DFT results

[MACE-MPA-0 (machine-learned potential)] V3CoNi3Si5 (R3m): incompressibility = 139 GPa
[PBEsol] Zr₂CoNiSb₂ (P4̄m2, tetragonal), at the lattice parameters of Zr₂CoNiBi₂: incompressibility = 108 GPa
[PET-OMAD-S (machine-learned potential)] K₂CdSnI₆ (R3, rhombohedral): incompressibility = 19 GPa
[r²SCAN] Pd₂Al (P6₃/mmc, hexagonal): incompressibility = 176 GPa
[MACE-MPA-0+D3(BJ) (machine-learned potential)] SrZrTi2O7 (C2): incompressibility = 97 GPa
[PET-OMat-S (machine-learned potential)] Fe₅Si (Cmmm, orthorhombic): incompressibility = 154 GPa
[MACE-MPA-0 (machine-learned potential)] CoCu5 (P2/m), on the lattice of AlCu5: incompressibility = 106 GPa
[r²SCAN] MgAgZn₂Se₄ (Ama2, orthorhombic): incompressibility = 57 GPa
[PET-OMat-S (machine-learned potential)] Ir₂InB (Cmcm, orthorhombic): incompressibility = 205 GPa
[PET-OMAD-S (machine-learned potential)] Hf₆GaSi (P6̄m2, hexagonal): incompressibility = 115 GPa
[r²SCAN] Sr₃MgO (Pm3̄m, cubic): incompressibility = 34 GPa
[PBEsol] AuZn₂Pd (P4/mmm, tetragonal): incompressibility = 154 GPa